Simulation summary

At the GGA-PBEsol level, chalcopyrite GaCuSe<sub>2</sub> (+0.5% uniaxial strain along [110]) shows a lowest zone-center optical phonon frequency (negative if imaginary) of 63.19 cm-1.
According to PET-OMAD-S (machine-learned potential), GaIn<sub>4</sub>BAs<sub>6</sub> [Cm] has a lowest zone-center optical phonon frequency (negative if imaginary) of 38.07 cm-1.
At the MACE-MPA-0 (machine-learned potential) level, ScIn<sub>2</sub>BN<sub>4</sub> [Cm] shows a lowest zone-center optical phonon frequency (negative if imaginary) of -528.2 cm-1.
At the PET-OMat-S+D3(BJ) (machine-learned potential) level, HfSSe [P2/m] (+2.25% biaxial strain in the (100) plane, other dimensions held) shows a lowest zone-center optical phonon frequency (negative if imaginary) of 55.98 cm-1.